DFT results

Formula; Symmetry; Case; Method; Result
monoclinic SrSnS2; Cm; (010) facet, 8.8 Å thin film; DFT (r2SCAN); E_vac − E_CBM 2.56 eV
cubic Ca2ScTaO6; Fm-3m; -; DFT-LDA; E_f -3.44 eV/atom
hexagonal Zr2N2Te; P63/mmc; (11-20) facet, 5.5 Å thin film; r2SCAN+SOC; ionization potential 5.69 eV
hexagonal TiW2AlC2; P63/mmc; Ga incorporated on the Al sublattice (GaAl), substitution level 1/8; DFT (r2SCAN); "cell parameter a 2.983 Å; c 18.84 Å; doped-site bond distance d_avg, averaged over the 12 nearest neighbours 2.880 Å; volume change per atom -0.055 %"